First-principles data

[DFT-PBEsol] Mn2CuAgSb2 [P-4m2], +1.5% biaxial strain in the (001) plane, other dimensions held: magnetic moment = 0.00 μB per atom
[DFT-PBEsol] Zn4Te3S [Cm], +3% uniaxial strain along [010], other dimensions held: hole mass (harmonic mean over directions) = 0.223 m_e, energy relative to the unstrained cell = 5.735 meV/atom, uniaxial stress, positive in tension = 2.478 GPa
[CHGNet 0.3.0 (machine-learned potential)] CuAu-I ordered InGaAs2 [P-4m2], -0.8% biaxial strain in the (001) plane (remark: without LO-TO splitting): highest zone-center phonon = 172 cm⁻¹
[DFT-PBE] TiSi3O8 [C2/m], +2.25% biaxial strain in the (010) plane (remark: doubtful): electron effective mass = 2.26 electron masses
[vdW-DF-cx] Co2PtPdO4 [C2/m], +1% biaxial strain in the (010) plane: density of states within about 0.2 eV of the Fermi level = 0.202 states/eV per atom
[DFT-PBE] InCuGeS4 [I-4], +2.4% biaxial strain in the (001) plane, other dimensions held: theoretical smallest direct gap = 0.984 eV
[DFT-PBEsol] Co3NiSi4 [R3], at 6 GPa: change in volume = -2.397 %
[DFT (LDA)] MoSnLi2O6 [R-3], -4.5% biaxial strain in the (0001) plane: volume = 9.7 Å³ per atom
[DFT-PBEsol] ZnCdO2 [R-3m]: formation energy = -1.18 eV per atom
[DFT (r2SCAN)] ZrMg14Ca [P-6m2]: density of states within about 0.4 eV of the Fermi level = 0.530 states/eV per atom
[rev-vdW-DF2] TaMoS4 [P-6m2]: density of states within about 0.2 eV of the Fermi level = 0.395 states/eV per atom
[SevenNet-0 (machine-learned potential)] Mn2PI [R-3m] (remark: not the ground state; doubtful: it relaxed to a cell whose proportions differ from the given one's by over 8%): elastic constant C44 = 16.93 GPa, Poisson's ratio (Hill average) = 0.251, longitudinal speed of sound in a polycrystal = 3.903 km/s, transverse speed of sound in a polycrystal = 2.250 km/s, elastic Debye temperature = 268.8 K
[DFT-PBEsol] NbCuKN2 [P-4m2], +1.6% biaxial strain in the (100) plane, other dimensions held: mean distance to the nearest neighbour = 2.224 Å, shortest distance from K to its first shell of neighbours = 2.899 Å, longest distance from K to its first shell of neighbours = 3.168 Å
[PBE+U] V3SnLi2O8 [Cc]: lattice constant a = 5.968 Å, lattice constant b = 10.42 Å, lattice constant c = 9.801 Å, β of the conventional cell = 90.10 °
[AM05] L12 Ni3Fe [Pm-3m], -1.2% biaxial strain in the (001) plane: density of states within about 0.2 eV of the Fermi level = 0.726 states/eV per atom, mean Fermi velocity = 3.265 10⁵ m/s, spin polarisation near the Fermi level = -58.39 %, largest spin moment on one atom = 2.742 μB; vs measured: unstrained Fe0.25Ni0.75 (Pm-3m): ordered moment 3.1 μB (single crystal, for Fe, 300 K, atomically ordered, neutron scattering)
[optB88-vdW] HfTa4C5 [C2/m], +1.5% shear strain between [010] and [001]: density of states within about 0.2 eV of the Fermi level = 0.276 states/eV per atom